DFT-r2SCAN run on SnNb6Sb (Pm-3), (210) surface finished: surface energy per unit area = 2.14 J/m²